Computed values

[hybrid DFT (HSE06)] interstitial H near the interface of Si4O5N2 on Si(001), 8.2 Å into the Si from interface 2, bonded to 2 Si at charge +1, bonded to 1 Si at charge -1 (remark: one site in one model; this method missed its lab check; includes rebonding): offset ΔQ of the potential energy minima in the configuration coordinate diagram, +1/-1 = 4.8 amu^½ Å
[PBE0-D3(BJ)/SMD//B3LYP-D4] aqueous cleavage of the Sn-O bond of Sn(CH3)(OH)2-OSn(OH)2CH3 (a cluster model of a tin-oxo resist) by H2O2 (keeping its O-O bond), 3 extra explicit H2O, [etchant] = 1 M, incoming ligand coordinates to the metal first (remark: this method missed its lab check; includes the metal's uptake of water; the metal may hold too few waters; forms with a further bridge, which can be much lower, were left out): complexation free energy at 25 °C (reactant complex minus separated reactants) = -1.7 kJ mol⁻¹, Gibbs activation energy ΔG‡ of TS1 measured from the separate reactants (2 H transfers with formation of the Sn-O bond, 25 °C) = 4.3 kJ mol⁻¹, ΔG of the first intermediate (bond unbroken, new non-aqua ligand on the metal) vs. separated reactants at 25 °C = -4.3 kJ mol⁻¹, Gibbs energy ΔG at 25 °C of transition state 2 (2 hydrogen transfers) referenced to infinitely separated reactants = 16.1 kJ mol⁻¹, Gibbs free energy of the second intermediate (bond intact, new non-water ligand on the metal) relative to the separated reactants at 25 °C = 2.2 kJ mol⁻¹, Gibbs free energy of TS3 (Sn-O bond cleavage) relative to the separated reactants at 25 °C = 17.3 kJ mol⁻¹
[RPBE//rev-vdW-DF2] Cu2Al3 (P-3m1): heat of formation at 298 K from harmonic phonons = -0.154 eV/atom
[optB88-vdW//rev-vdW-DF2] an adlayer of SiH3 on Co(0001), 0.85 nm² cell (remark: not checked against measurements): adsorbate formation energy averaged over the layer, 1.2 nm⁻², with chemical potentials set by SiH4(g) and H2(g) = -1.49 eV, adsorbate formation energy averaged over the layer, 2.4 nm⁻², with chemical potentials set by SiH4(g) and H2(g) = -1.35 eV